Relaxed structures from a DFT study of Ge on As's site at the perfect screw dislocation in GaAs (F-43m)

They can include metastable forms and reference structures, such as a clean host or a free molecule. Learned potentials proposed many of the starting structures, and made any amorphous part.

The defect in the dipole's cell (As287Ga288Ge, charge -1), relaxed in r2SCAN:
576
Lattice="21.2493 -19.6576 2.0034 20.655 19.6576 -2.0062 0 0 16.0337" pbc="T T T"
Ga 30.107 10.233 -0.97
As 27.776 9.466 -0.754
Ga 13.841 6.89 -0.676
As 13.845 9.342 -0.744
As 25.468 6.179 -0.562
Ga 16.158 10.18 -0.595
Ga 23.126 10.261 -0.567
As 16.155 12.633 -0.56
Ga 25.43 13.559 -0.592
As 18.513 6.123 -0.504
Ga 20.824 6.964 -0.486
As 20.812 9.42 -0.528
As 23.115 12.718 -0.506
Ga 18.462 13.477 -0.472
Ga 18.543 3.671 -0.36
As 18.439 15.93 -0.326
Ga 20.737 16.784 -0.295
Ga 40.727 0.4 0.024
As 20.663 19.234 -0.031
Ga 5.788 0.485 0.111
Ga 29.987 0.532 0.258
As 25.701 -3.656 0.383
Ga 14.122 -2.954 0.381
As 5.688 2.924 0.384
Ga 35.97 3.614 0.44
Ga 28.019 -2.804 0.45
As 33.681 2.736 0.624
Ga 8.003 3.699 0.619
As 11.853 -3.881 0.693
As 8.009 6.164 0.732
As 30.406 -6.943 0.834
Ga 11.811 -6.297 0.773
Ga 31.288 6.955 0.91
As 10.337 9.403 0.982
As 31.291 9.415 0.985
As 9.459 -6.968 1.12
Ga 10.33 6.943 1.062
Ga 32.718 -6.147 1.207
As 28.94 6.262 1.223
Ga 12.67 10.171 1.214
As 32.703 -3.678 1.29
As 12.728 2.785 1.33
Ga 28.956 3.838 1.303
Ga 26.617 10.281 1.293
As 15.019 6.09 1.375
Ga 24.306 6.997 1.45
As 17.327 9.377 1.427
As 24.298 9.454 1.421
As 26.616 12.743 1.364
Ga 14.982 13.452 1.431
Ga 7.04 -2.766 1.528
Ga 15.032 3.633 1.521
As 21.993 6.155 1.526
Ga 17.335 6.922 1.477
Ga 19.639 10.217 1.477
As 19.627 12.672 1.526
Ga 21.935 13.515 1.523
As 4.74 -3.638 1.585
Ga 35.024 -2.918 1.585
As 26.665 2.906 1.583
As 10.712 -0.567 1.659
As 19.712 2.85 1.681
Ga 22.017 3.698 1.667
As 21.9 15.968 1.68
As 34.895 -0.47 1.891
Ga 12.946 0.37 1.917
Ga 26.594 0.436 1.911
As 17.502 -0.453 2.022
As 24.327 -0.397 1.988
Ga 2.283 0.44 2.004
Ga 19.796 0.403 1.968
Ga 37.212 0.371 2.005
As 6.958 -0.33 2.095
As 20.005 -16.807 2.294
Ga 22.306 -15.953 2.308
As 22.196 -3.691 2.286
Ga 17.57 -2.904 2.273
Ga 24.499 -2.837 2.321
As 22.283 -13.498 2.445
As 19.921 -6.987 2.441
Ga 22.231 -6.143 2.444
As 15.269 -3.751 2.403
As 37.169 2.815 2.389
Ga 4.532 3.733 2.406
Ga 17.624 -12.74 2.493
Ga 24.594 -12.659 2.517
As 17.62 -10.282 2.544
As 24.593 -10.202 2.545
Ga 19.932 -9.443 2.492
Ga 15.279 -6.205 2.539
As 15.312 -13.577 2.595
As 26.912 -6.901 2.602
As 29.27 -3.619 2.601
Ga 10.611 -2.913 2.612
Ga 26.907 -9.355 2.677
As 9.176 3.015 2.721
Ga 32.482 3.639 2.738
Ga 12.965 -9.476 2.762
As 12.968 -7.026 2.774
Ga 29.244 -6.086 2.777
As 32.475 6.106 2.843
Ga 30.023 0.606 2.851
Ga 30.112 10.249 3.042
Ga 9.076 0.61 3.066
As 11.524 6.109 3.136
As 33.924 -7.04 3.204
Ga 8.289 -6.099 3.189
Ga 11.525 3.643 3.229
Ga 31.575 -2.907 3.348
As 30.133 3.009 3.256
Ga 13.844 6.916 3.338
Ga 27.781 7.016 3.28
As 13.835 9.375 3.27
As 27.782 9.471 3.273
As 8.315 -3.628 3.362
Ga 16.155 10.19 3.413
Ga 23.124 10.252 3.442
As 16.147 12.645 3.449
Ga 25.427 13.55 3.408
As 18.506 6.111 3.504
As 25.467 6.189 3.45
Ga 20.819 6.956 3.52
As 20.81 9.412 3.479
As 23.115 12.708 3.499
Ga 18.457 13.484 3.538
As 36.222 -3.753 3.567
Ga 3.544 -2.832 3.648
As 16.219 2.809 3.585
Ga 25.491 3.732 3.568
Ga 38.52 -2.905 3.697
As 23.185 2.889 3.691
Ga 18.531 3.656 3.65
As 18.428 15.939 3.686
Ga 20.727 16.791 3.718
As 38.458 -0.453 3.946
As 27.914 -0.325 3.883
As 3.387 -0.393 3.99
As 20.953 -0.424 4
Ga 16.265 0.371 3.966
Ga 23.229 0.439 3.973
Ga 33.894 0.359 4.043
Ga 40.747 0.401 4.002
As 20.639 19.24 3.994
As 13.936 -0.482 4.068
Ga 5.654 0.442 4.075
As 23.48 -16.769 4.287
Ga 18.822 -16 4.331
As 18.736 -3.727 4.292
Ga 21.037 -2.873 4.262
As 31.651 -0.56 4.297
Ga 18.76 -6.18 4.44
As 25.694 -3.636 4.388
Ga 14.078 -2.926 4.388
Ga 27.998 -2.76 4.438
As 5.709 2.91 4.394
As 18.8 -13.542 4.476
As 25.761 -13.471 4.527
Ga 21.111 -12.697 4.458
As 21.104 -10.24 4.498
Ga 23.419 -9.397 4.533
As 16.452 -7.021 4.529
As 23.411 -6.94 4.473
Ga 35.979 3.627 4.458
Ga 14.143 -12.762 4.645
Ga 16.456 -9.476 4.566
Ga 25.728 -6.094 4.561
As 33.676 2.78 4.645
Ga 28.075 -12.65 4.698
As 14.145 -10.308 4.715
As 28.077 -10.198 4.703
As 11.744 -3.661 4.679
Ga 7.997 3.836 4.679
As 30.413 -6.963 4.848
Ga 11.759 -6.146 4.775
As 7.988 6.258 4.756
Ga 30.404 -9.416 4.933
Ga 31.282 6.939 4.91
As 10.34 9.415 4.992
As 31.287 9.401 4.988
As 9.45 -6.944 5.138
Ga 10.335 6.959 5.069
Ga 32.767 -6.292 5.198
As 28.96 6.166 5.24
As 32.805 -3.878 5.277
Ga 28.963 3.697 5.348
Ga 12.667 10.187 5.253
Ga 26.604 10.292 5.301
As 12.721 2.735 5.368
As 15.015 6.07 5.379
As 17.326 9.373 5.43
As 24.293 9.45 5.432
As 26.6 12.744 5.377
Ga 7.061 -2.809 5.501
Ga 15.03 3.607 5.537
As 21.987 6.157 5.535
Ga 17.331 6.915 5.484
Ga 24.299 6.992 5.461
Ga 19.64 10.216 5.482
As 19.632 12.673 5.529
Ga 14.983 13.447 5.452
Ga 21.943 13.519 5.527
As 4.747 -3.654 5.584
Ga 35.075 -2.956 5.589
As 26.644 2.923 5.589
Ga 9.041 0.557 5.672
As 19.711 2.85 5.687
Ga 22.015 3.702 5.672
As 21.914 15.975 5.68
As 35.134 -0.506 5.929
Ga 19.777 0.401 5.949
Ga 26.741 0.48 5.861
As 17.495 -0.461 5.971
As 6.833 -0.388 6.024
As 24.433 -0.378 5.987
Ga 2.277 0.44 6.05
Ga 37.376 0.372 6.015
Ga 12.851 0.33 6.132
As 20.007 -16.808 6.297
Ga 22.307 -15.959 6.311
As 22.21 -3.681 6.301
Ga 17.56 -2.909 6.268
Ga 24.515 -2.821 6.338
As 15.261 -3.761 6.384
As 37.193 2.808 6.391
Ga 4.529 3.732 6.389
As 22.286 -13.504 6.451
Ga 17.626 -12.736 6.505
Ga 24.597 -12.661 6.526
Ga 19.935 -9.438 6.504
As 19.927 -6.981 6.455
Ga 15.275 -6.214 6.534
Ga 22.24 -6.137 6.455
As 15.314 -13.57 6.614
As 17.622 -10.278 6.558
As 24.589 -10.206 6.553
As 26.902 -6.925 6.605
As 29.226 -3.647 6.584
Ga 12.959 -9.482 6.735
Ga 26.908 -9.381 6.679
As 12.958 -7.027 6.722
As 9.171 2.871 6.652
Ga 29.223 -6.103 6.778
Ga 10.609 -3.013 6.826
Ga 32.433 3.634 6.786
As 31.645 -0.585 6.901
As 32.458 6.103 6.854
Ga 30.106 10.233 7.048
As 10.696 -0.588 7.083
As 11.509 6.103 7.138
Ga 8.268 -6.106 7.211
Ga 31.568 -3.01 7.165
Ga 11.48 3.641 7.204
As 33.914 -7.02 7.27
As 30.121 2.867 7.331
Ga 13.842 6.888 7.34
Ga 27.775 7.019 7.252
As 13.846 9.339 7.27
As 27.775 9.467 7.264
As 8.272 -3.649 7.403
Ga 16.159 10.178 7.421
Ga 25.43 13.561 7.425
As 18.513 6.123 7.514
As 25.467 6.181 7.456
Ga 20.824 6.964 7.532
As 20.812 9.42 7.489
Ga 23.126 10.261 7.451
As 16.157 12.632 7.456
As 23.115 12.719 7.511
Ga 18.464 13.475 7.544
As 36.217 -3.76 7.605
Ga 3.561 -2.825 7.649
As 16.243 2.816 7.602
Ga 25.488 3.724 7.603
Ga 38.513 -2.909 7.72
As 23.179 2.888 7.696
Ga 18.542 3.671 7.658
As 18.442 15.928 7.69
Ga 20.74 16.783 7.72
Ga 33.801 0.319 7.861
Ga 23.23 0.436 7.944
As 38.451 -0.462 8.016
As 3.489 -0.381 8.002
As 20.932 -0.419 7.991
As 27.786 -0.388 7.959
Ga 16.427 0.38 7.971
Ga 40.73 0.4 8.04
As 20.667 19.233 7.983
As 14.185 -0.504 8.057
Ga 5.79 0.485 8.128
As 23.473 -16.767 8.3
Ga 18.834 -15.992 8.339
As 18.722 -3.721 8.297
Ga 21.024 -2.868 8.265
Ga 29.996 0.553 8.329
Ga 18.75 -6.176 8.447
As 25.701 -3.655 8.4
Ga 14.121 -2.954 8.398
As 5.688 2.924 8.401
As 18.807 -13.539 8.483
As 25.764 -13.47 8.539
Ga 21.116 -12.697 8.464
As 21.107 -10.242 8.506
Ga 23.42 -9.401 8.543
As 16.439 -7.015 8.538
As 23.411 -6.947 8.483
Ga 28.018 -2.808 8.489
Ga 35.974 3.601 8.453
Ga 16.444 -9.473 8.575
Ga 25.727 -6.107 8.57
As 33.669 2.729 8.627
Ga 8.003 3.699 8.636
Ga 14.128 -12.751 8.657
Ga 28.071 -12.628 8.742
As 14.123 -10.286 8.723
As 28.077 -10.179 8.729
As 11.852 -3.881 8.71
As 8.009 6.164 8.749
Ga 11.81 -6.297 8.791
Ga 30.411 -9.405 8.946
As 30.405 -6.943 8.853
Ga 31.288 6.95 8.926
As 10.336 9.402 8.998
As 31.291 9.411 9.002
As 9.459 -6.968 9.138
Ga 10.33 6.943 9.078
Ga 32.713 -6.138 9.217
As 28.941 6.252 9.235
Ga 12.669 10.172 9.224
As 32.694 -3.658 9.316
As 12.727 2.785 9.347
Ga 28.958 3.827 9.311
Ga 26.616 10.282 9.31
As 15.019 6.091 9.392
As 17.326 9.378 9.444
As 24.297 9.454 9.439
As 26.616 12.744 9.381
Ga 14.982 13.451 9.445
Ga 7.04 -2.766 9.545
Ga 15.032 3.634 9.538
As 21.993 6.155 9.544
Ga 17.334 6.923 9.494
Ga 24.305 6.997 9.467
Ga 19.638 10.218 9.494
As 19.626 12.672 9.544
Ga 21.935 13.515 9.54
As 4.74 -3.637 9.602
Ga 35.031 -2.926 9.599
As 26.666 2.903 9.597
As 10.711 -0.567 9.677
As 19.712 2.85 9.699
Ga 22.017 3.699 9.685
As 21.9 15.968 9.698
As 34.891 -0.485 9.924
Ga 12.945 0.37 9.934
Ga 26.616 0.431 9.918
As 17.502 -0.453 10.04
As 24.342 -0.397 9.999
Ga 2.285 0.439 10.019
Ga 19.796 0.403 9.986
Ga 37.213 0.369 10.021
As 6.958 -0.33 10.112
As 20.005 -16.807 10.311
Ga 22.307 -15.953 10.325
As 22.196 -3.692 10.302
Ga 17.57 -2.904 10.291
Ga 24.5 -2.837 10.34
As 15.268 -3.752 10.42
As 37.164 2.81 10.41
Ga 4.532 3.732 10.423
As 22.283 -13.498 10.462
Ga 17.621 -12.747 10.511
Ga 24.594 -12.66 10.534
Ga 19.93 -9.446 10.509
As 19.92 -6.989 10.458
Ga 22.231 -6.144 10.46
As 15.306 -13.588 10.611
As 17.617 -10.287 10.561
As 24.593 -10.202 10.562
As 26.913 -6.901 10.62
Ga 15.278 -6.206 10.556
As 29.275 -3.619 10.623
Ga 10.611 -2.912 10.63
Ga 26.907 -9.356 10.694
As 9.176 3.015 10.738
Ga 12.965 -9.479 10.778
As 12.968 -7.028 10.791
Ga 29.245 -6.086 10.798
Ga 32.477 3.628 10.775
Ga 30.063 0.591 10.914
As 32.476 6.098 10.858
Ga 9.076 0.61 11.084
Ga 30.112 10.247 11.058
As 33.923 -7.039 11.211
Ga 8.289 -6.099 11.206
Ga 11.524 3.643 11.246
As 11.523 6.11 11.153
As 30.128 3.002 11.27
Ga 27.783 7.011 11.293
As 13.833 9.379 11.284
As 27.783 9.467 11.287
As 8.314 -3.627 11.379
Ga 31.577 -2.876 11.386
Ga 13.843 6.919 11.353
Ga 16.153 10.192 11.43
Ga 25.426 13.55 11.426
As 18.506 6.112 11.522
As 25.468 6.186 11.465
Ga 20.818 6.957 11.538
As 20.809 9.413 11.496
Ga 23.123 10.253 11.459
As 16.144 12.646 11.466
As 23.113 12.709 11.517
As 36.222 -3.756 11.585
As 16.219 2.81 11.602
Ga 25.494 3.729 11.584
Ga 18.454 13.485 11.555
Ga 38.52 -2.906 11.71
Ga 3.543 -2.832 11.666
As 23.187 2.887 11.706
Ga 18.531 3.656 11.667
As 18.425 15.94 11.704
Ga 20.724 16.791 11.735
As 27.922 -0.335 11.894
As 38.463 -0.455 11.957
As 3.387 -0.393 12.007
As 20.959 -0.424 12.013
Ga 16.264 0.371 11.983
Ga 23.238 0.437 11.985
Ga 40.75 0.4 12.013
As 20.636 19.24 12.01
As 13.936 -0.482 12.085
Ga 33.875 0.339 12.08
Ga 5.653 0.442 12.092
As 23.48 -16.77 12.305
Ga 18.818 -16.003 12.348
As 18.737 -3.727 12.309
Ga 21.037 -2.873 12.278
As 25.694 -3.638 12.404
Ga 14.077 -2.926 12.405
As 31.644 -0.568 12.371
As 5.709 2.909 12.411
As 18.797 -13.545 12.493
As 25.761 -13.472 12.544
Ga 21.109 -12.699 12.475
As 21.102 -10.242 12.515
Ga 23.417 -9.399 12.55
As 16.451 -7.023 12.546
As 23.409 -6.942 12.489
Ga 18.76 -6.181 12.456
Ga 28.003 -2.774 12.468
Ga 35.971 3.622 12.483
Ga 16.455 -9.478 12.583
Ga 25.725 -6.096 12.578
Ga 14.143 -12.767 12.663
Ga 28.074 -12.651 12.714
As 14.144 -10.313 12.732
As 28.076 -10.2 12.72
As 11.744 -3.662 12.696
As 33.673 2.768 12.675
Ga 7.997 3.836 12.696
Ga 11.758 -6.147 12.791
As 7.987 6.257 12.773
Ga 30.402 -9.417 12.95
As 30.413 -6.966 12.866
Ga 31.284 6.935 12.929
As 10.339 9.416 13.009
As 31.288 9.399 13.004
Ga 10.334 6.96 13.086
As 9.451 -6.945 13.154
Ga 32.769 -6.295 13.208
As 32.808 -3.893 13.291
As 28.961 6.164 13.253
Ga 12.667 10.188 13.27
Ga 26.605 10.29 13.316
As 12.721 2.736 13.385
Ga 28.964 3.697 13.374
As 15.014 6.073 13.396
As 17.324 9.375 13.447
As 24.293 9.448 13.448
As 26.6 12.742 13.392
Ga 7.06 -2.808 13.519
Ga 17.33 6.917 13.501
Ga 24.301 6.99 13.478
Ga 19.639 10.217 13.499
As 19.63 12.674 13.547
Ga 14.979 13.451 13.47
Ga 21.941 13.519 13.544
As 4.746 -3.654 13.601
Ga 35.069 -2.948 13.604
As 26.645 2.921 13.605
Ga 15.03 3.609 13.553
As 21.988 6.156 13.551
Ga 9.04 0.557 13.69
As 19.712 2.85 13.703
Ga 22.017 3.701 13.688
As 21.912 15.975 13.698
Ga 26.748 0.477 13.877
As 17.497 -0.461 13.987
As 35.142 -0.507 13.957
As 6.832 -0.387 14.042
As 24.438 -0.38 14
Ga 19.78 0.4 13.962
Ga 37.374 0.367 14.024
Ga 12.85 0.33 14.148
Ga 2.275 0.439 14.066
As 20.004 -16.81 14.315
Ga 22.304 -15.961 14.328
As 22.209 -3.682 14.318
Ga 17.561 -2.909 14.284
As 15.261 -3.761 14.4
Ga 24.515 -2.824 14.355
As 37.19 2.805 14.413
Ga 4.528 3.731 14.405
As 22.284 -13.506 14.468
Ga 17.624 -12.738 14.523
Ga 24.594 -12.664 14.542
Ga 19.934 -9.439 14.521
As 19.926 -6.982 14.471
Ga 22.239 -6.137 14.472
As 15.312 -13.573 14.633
As 17.621 -10.279 14.575
As 24.585 -10.211 14.57
As 26.895 -6.934 14.621
Ga 15.276 -6.215 14.551
As 29.232 -3.662 14.594
Ga 26.903 -9.387 14.696
As 12.958 -7.027 14.738
As 9.17 2.871 14.67
Ga 12.959 -9.483 14.752
Ga 29.213 -6.107 14.791
Ga 10.609 -3.014 14.843
Ga 32.429 3.631 14.824
As 32.458 6.102 14.874
Ge 31.632 -0.598 14.958
As 10.696 -0.588 15.099
Ga 8.268 -6.107 15.227
Ga 31.58 -2.983 15.171
Ga 11.48 3.642 15.221
As 11.508 6.103 15.155
As 33.913 -7.022 15.286
Ga 27.776 7.018 15.269
As 8.271 -3.649 15.419
As 30.11 2.88 15.362
As 36.212 -3.757 15.622
As 16.243 2.816 15.618
Ga 25.489 3.722 15.62
Ga 38.508 -2.907 15.737
Ga 3.559 -2.824 15.666
As 23.179 2.887 15.712
Ga 33.737 0.304 15.875
As 38.449 -0.46 16.032
As 3.486 -0.38 16.02
As 20.933 -0.419 16.006
As 27.758 -0.382 15.994
Ga 16.428 0.38 15.986
Ga 23.231 0.435 15.957
As 14.186 -0.504 16.073
As 23.472 -16.767 16.317
As 18.722 -3.72 16.314
Ga 21.025 -2.868 16.281
Ga 18.828 -15.993 16.357
As 18.806 -13.539 16.5
Ga 21.114 -12.697 16.48
As 21.106 -10.242 16.523
As 23.409 -6.948 16.5
Ga 18.751 -6.176 16.464
As 25.763 -13.471 16.556
Ga 16.445 -9.472 16.592
Ga 23.419 -9.401 16.559
As 16.439 -7.014 16.555
Ga 25.725 -6.108 16.584
Ga 14.127 -12.75 16.676
As 14.123 -10.284 16.74
As 28.076 -10.18 16.746
Ga 28.07 -12.628 16.759
Ga 30.41 -9.404 16.963
